Simulation summary

[r2SCAN ΔSCF on r2SCAN+rVV10 geometries] bare W(110) slab, Cl atom (bonded to 3 W of the surface; one of 2 alike) of reacted SiH2Cl2 (split into SiH2 (on W) and 2 × Cl (on W)), coverage 0.88 per nm² (remark: its lab check passed, but had no case like this; other products may be lower): chlorine 2p3/2 electron binding energy below the Fermi level after calibration against a single experimental peak = 199.65 eV
[r2SCAN ΔSCF on r2SCAN+rVV10 geometries] clean (010) face of orthorhombic NiSi (Pnma, shortest axis b), Cl atom (bonded to Mo) of intact adsorbed MoOCl4, coverage 0.89 per nm² (remark: its lab check passed, but had no case like this; the thin slab distorts; the surface is metastable, as it has a lower form; at best metastable, as a reacted form is lower; a charge-transfer final state, so the main line may lie higher): chlorine 2p3/2 electron binding energy below the Fermi level after calibration against a single experimental peak = 197.44 eV
[PBEsol ΔSCF on r2SCAN+rVV10 geometries] amorphous SiO2 with 4.1 OH per nm², Cl atom (in ClZr; bonded to Zr) of the adsorbed product of the step O-H* + (O)2ZrCl2* → (O)3ZrCl* + HCl (earlier: ZrCl4 binds at O-H and loses Cl as HCl, then the grafted group loses Cl as HCl to another O-H), coverage 0.69 per nm² (remark: its lab check passed, but had no case like this; one small patch, and a learned potential made the glass; the surface is metastable, as it has a lower form; the product may have lower forms): Cl 2p3/2 core ionization energy (relative to the vacuum level of the surface with no adsorbate, calibrated using one experimental peak) = 205.03 eV
[RPBE ΔSCF on r2SCAN+rVV10 geometries] bare (110) face of RuAl, Cl atom (bonded to Al and 2 Ru of the surface) of reacted WOCl4 (split into Cl3OW (on Al and Ru) and Cl (on Al and Ru)), coverage 1.00 per nm² (remark: its lab check passed, but had no case like this; other products may be lower): chlorine 2p3/2 electron binding energy below the Fermi level after calibration against a single experimental peak = 198.69 eV